ordered Mg0.25Cd0.25Hg0.5Se in No. 156, -3% biaxial strain in the (0001) plane, other dimensions held; hybrid DFT (HSE06); calculated band gap 0.62 eV
Hf2Co4MgZn in Amm2; DFT (r2SCAN); calculated band gap 0.00 eV
InPd2Np2 in No. 127; hybrid DFT (HSE06) (remark: not the ground state); calculated band gap 0.00 eV
BaAl2ZrO6 in P4/mmm; DFT-PBEsol; calculated band gap 1.71 eV
ordered CaZr0.5Ti0.5O3 in No. 123; DFT (r2SCAN); calculated band gap 2.11 eV
ordered Hf0.5Ti0.5TaO4 in No. 10, at 5 GPa; hybrid DFT (HSE06); calculated band gap 0.00 eV
SeS in No. 1; rMGGAC; calculated band gap 2.40 eV
RhFeMnGe in No. 216; hybrid DFT (HSE06); calculated band gap 0.00 eV
Hf5AlC2 in P-6m2; hybrid DFT (HSE06); calculated band gap 0.00 eV
Cu2AgScF8 in No. 82; PBE0; calculated band gap 3.72 eV
GaZr3N in No. 63, +2% uniaxial strain along [001]; AM05; calculated band gap 0.00 eV
Na2H16SO12 in No. 2; DD-RSH-CAM; calculated band gap 10.74 eV
Ru6BSi2 in No. 189; hybrid DFT (HSE06); calculated band gap 0.00 eV
SnZrSr2O6 in No. 12; DSH; calculated band gap 7.25 eV
Rb2KCs3O6 in No. 44; DFT (r2SCAN); calculated band gap 2.24 eV
NbSeSH in No. 160, -1.5% uniaxial strain along [11-20]; HSE06+D3; calculated band gap 2.15 eV